First-principles data

rhombohedral ordered PdBiTe0.25Se0.75 (R3) was studied in optB88-vdW, where its volume equals 24.7 Å³ per atom.
Within HISS, tetragonal ordered ScAs0.25P0.25Sb0.5 (P4/mmm) is found to have a volume of 22.5 Å³ per atom.
Within PET-OMAD-S+D3(BJ) (machine-learned potential), monoclinic ordered Mg2Al1.5Ga0.5Te2Se3 (Cm) is found to have a volume of 24.1 Å³ per atom.
Within DFT-r2SCAN, Y3Rh2Au3 (P-62m) is found to have a volume of 20.7 Å³ per atom.